WC run on (001)-oriented orthorhombic Ni3Rh2 surface [#71], thickness t = 12.8 Å finished: work function = 4.5 eV
HSE06+D3 run on monoclinic ordered BiSbS0.5Te2.5 [#10], two-dimensional (2D) nanosheet, 2-layer-thick film finished: calculated band gap = 0.8 eV
PET-OMat-S (machine-learned potential) run on tetragonal AuPtCa4 [#123] finished: bulk modulus = 39 GPa
LDA run on monoclinic ordered In0.5Al0.5P [#6], Mg_In (site 3 of 3), 1 out of 6 (remark: doubtful: it includes the strain energy of another functional's geometry) finished: substitution energy = 0.3 eV
HSE06 run on (100)-oriented orthorhombic V5Ti surface [#65], thickness t = 4.3 Å finished: work function = 4.4 eV
r2SCAN run on rhombohedral AlRu2BiO6 [#146] finished: density of states within about 0.4 eV of the Fermi level = 0.379 states/eV per atom, spin polarisation near the Fermi level = -87.03 %, largest spin moment on one atom = 0.815 μB
LDA run on (110)-oriented cubic CoMn2V surface [#225], thickness t = 8.0 Å (remark: doubtful) finished: calculated band gap = 0.0 eV
MS-PBEl run on orthorhombic HgCdMgS3 [#44] finished: hole mass (harmonic mean over directions) = 0.430 m_e
PBEsol run on WTiSiGe3 [C2], neutral Si-on-Ge antisite (next to 7 Ge, 2 Si, 2 Ti and 3 W), 36-atom cell finished: density of states within about 0.4 eV of the Fermi level = 0.424 states/eV per atom
HSEsol run on (100)-oriented tetragonal LaBa4O5 surface [#79], thickness t = 4.3 Å finished: work function = 1.9 eV
MS-B86bl run on hexagonal GaAlFe6B [#174] finished: net moment = 1.5 μB per atom
HSE06 run on tetragonal ordered ScSe0.8S0.2 [#87], Cl_Se, 1 out of 12 finished: density of states within about 0.4 eV of the Fermi level = 0.355 states/eV per atom
MS1 run on (110)-oriented orthorhombic GaInAuCa surface [#36], thickness t = 8.3 Å (remark: doubtful: it includes the strain energy of another functional's geometry) finished: surface energy = 1.0 J/m²
r2SCAN run on HfZrTiPd2Ni2As4 [Pm], C substituting for As (8-fold site), 1 in 16 finished: lattice constant a = 6.446 Å, lattice constant b = 3.778 Å, lattice constant c = 7.349 Å, mean distance from the doped site to its 8 nearest neighbours = 2.392 Å, change in volume per atom = -1.425 %
r2SCAN run on (100)-oriented tetragonal Ni3Ge surface [#139], thickness t = 5.4 Å finished: calculated band gap = 0.0 eV
HISS run on tetragonal CuLa3N3 [#123], V_N^{0} (next to 1 Cu), 28-atom host supercell finished: density of states within about 0.4 eV of the Fermi level = 0.234 states/eV per atom